DFT results

At the at 0 K, r²SCAN level, K₂NbO₆Ta (space group #8) shows a maximum r_ij^S of 61.82 pm/V, a maximum clamped electro-optic figure of merit n³r of 668.4 pm/V and a largest clamped electro-optic figure of merit n³r/ε with ε along the field of 10.98 pm/V.

According to r²SCAN, BiNaTl₂ (space group #225) has a magnetic moment per atom of 0.00 μ_B/atom.

At the r²SCAN, static, by perturbation theory level, Cs2Ge2O3 (space group I213) shows a static powder SHG coefficient of 0.64 pm/V and a maximum static SHG coefficient for parallel polarizations of 0.87 pm/V.

According to r²SCAN, MnRu2P (space group Fm-3m) has a formation energy of -0.34 eV per atom.